DFT results

Q: What does r2SCAN give for bismuth at the silicon position (Bi(Si)) (next to 1 Co, 7 Sc and 1 Si) in Sc2CoSi2 in C2/m (x_Bi = 25%)?
A: The D(E) averaged from about 0.4 eV below to about 0.4 eV above EF is 0.597 states/eV per atom.

Q: What does r2SCAN-L give for mercury at the gold position (Hg(Au)) in Pd2NiAu in P4/mmm (substitution level 1/8)?
A: The D(E) averaged from about 0.4 eV below to about 0.4 eV above EF is 0.888 states/eV per atom, the total magnetization of the cell is 10.54 μB and the largest atomic spin magnetic moment is 0.908 μB.

Q: What does PBEsol give for gallium at the platinum position (Ga(Pt)) in RhPtCu2 in P4/mmm (substitution level 1/8)?
A: The D(E) averaged from about 0.4 eV below to about 0.4 eV above EF is 1.244 states/eV per atom.

Q: What does PBEsol give for nickel at the palladium position (Ni(Pd)) in Pd3In7 in Im-3m (substitution level 1/12)?
A: The D(E) averaged from about 0.4 eV below to about 0.4 eV above EF is 0.233 states/eV per atom.

Q: What does PBEsol give for niobium at the titanium position (Nb(Ti)) in Mg2TiIr5B2 in P4/mbm (substitution level 1/4)?
A: The D(E) averaged from about 0.4 eV below to about 0.4 eV above EF is 0.214 states/eV per atom.

Task: estimate the r2SCAN result for Zr2IrNi3Si4 in P-4m2.
Answer: D(E) averaged from about 0.4 eV below to about 0.4 eV above EF 0.384 states/eV per atom

Q: What does HSE06 give for LaCu6In6 in C2/m?
A: The D(E) averaged from about 0.4 eV below to about 0.4 eV above EF is 0.217 states/eV per atom.

Task: estimate the r2SCAN result for Au2Cu2SnSb in I4mm.
Answer: D(E) averaged from about 0.4 eV below to about 0.4 eV above EF 0.314 states/eV per atom